CrClBr2 (C2/m), 2D form, layer count 1 by r²SCAN+rVV10 -> largest spin moment on one atom 3.013 μB
Si7C3Ge4 (Cm), neutral germanium-on-silicon antisite (Ge(Si)) (site 3 of 7), 42 atoms per supercell by HSE06 -> density of states within about 0.4 eV of the Fermi level 0.046 states/eV per atom
FrKI2 (R-3m) by PBEsol -> calculated smallest direct gap 3.570 eV
YZrGe (1 0 0) surface (I4/mmm), 8.2 Å thick by HSE12s -> calculated band gap 0.00 eV
4Hc-tantalum diselenide, substitutional iodine on the selenium site (I(Se)) (site 2 of 4), 1 in every 24 substituted by LDA (remark: doubtful: it includes the strain energy of another functional's geometry) -> substitution energy -0.20 eV
V4NiGa (Cmmm), (100) surface, 3.9 Å film by PBEsol -> density of states within about 0.2 eV of the Fermi level 1.304 states/eV per atom
Rb6HgS4 (P63mc), substitutional thallium on the mercury site (Tl(Hg)), 1 in every 4 substituted by r²SCAN+D3(BJ)-ATM -> calculated widest gap near the Fermi level 1.296 eV, calculated gap between filled and empty levels 0.171 eV
LaIrSn (10-10) surface (P-62m), 6.4 Å thick by PBEsol -> density of states within about 0.2 eV of the Fermi level 0.781 states/eV per atom